Simulation summary

crystal, system, theory, remark, theoretical doping-induced band gap change between the host-like band edges [eV]
rutile GeO2 (P42/mnm) with Sn on 2.08% of the Ge sites (7.5×10²⁰ cm⁻³), "periodic array of neutral dopants, at the undoped r2SCAN lattice, no spin-orbit coupling", TASK on r2SCAN geometries, the same calculation in HSE06 missed its lab check, 0.050
GaSb (F-43m) with Si on 6.25% of the Ga sites (1.1×10²¹ cm⁻³), "periodic array of neutral dopants, at the undoped r2SCAN+rVV10 lattice, no spin-orbit coupling", HSE06 on r2SCAN geometries, this method missed its lab check, -0.128
InP (F-43m) with Sb on 6.25% of the P sites (1.2×10²¹ cm⁻³), "periodic array of neutral dopants, at the undoped r2SCAN+rVV10 lattice, no spin-orbit coupling", TASK on r2SCAN geometries, the same calculation in HSE06 missed its lab check, -0.080
ZnO (P63mc) with Cd on 1.39% of the Zn sites (5.9×10²⁰ cm⁻³), "periodic array of neutral dopants, at the undoped r2SCAN lattice, no spin-orbit coupling", LAK on r2SCAN geometries, the same calculation in HSE06 missed its lab check, -0.023
F_O-doped rutile-type GeO2 (P42/mnm) at 2.08% O-site occupancy (1.5×10^21 cm^-3), "neutral dopants on a regular lattice, r2SCAN cell of the dopant-free crystal, SOC off", LAK on r2SCAN geometries, the same calculation in HSE06 missed its lab check, -0.067
"heavily zinc-doped BAs (F-43m, 1.1×10²¹ dopant atoms/cm³ on 3.12% of the boron sites)", "neutral dopants on a regular lattice, r2SCAN cell of the dopant-free crystal, SOC off", LAK on r2SCAN geometries, the same calculation in HSE06 missed its lab check, -0.198
"ZnO:Ce (P63mc, [Ce] = 1.2×10²¹ cm⁻³, 2.78% of Zn sites)", "neutral dopant array, unrelaxed cell (undoped r2SCAN lattice), site symmetry m, SOC off", HSE06 on r2SCAN geometries, "this method missed its lab check; another form is close in energy, and other methods may prefer it", -0.007
"P-substituted CdTe (F-43m, 3.12% P occupancy on the Te site, 4.5×10²⁰ cm⁻³)", "neutral dopants in a periodic supercell, lattice constants fixed at the undoped r2SCAN+rVV10 values, without SOC", HSE06 on r2SCAN geometries, this method missed its lab check, -0.046